{"formula": "SiC", "sg": "P6_3mc, hexagonal", "case": "O on C's site at the C core of the basal 90° Shockley partial, 4H polytype, Burgers vector 1/3⟨1-100⟩, line along ⟨11-20⟩, glide plane (0001), core structure: glide set, with the single-period reconstruction, one defect per 12.3 Å of line", "xc": "r2SCAN", "d_min(O–X) in bulk, X = any neighboring atom, charge state +2 [angstrom]": 2.00, "q_Löwdin(O), bulk, defect charge +2 [e]": -0.68}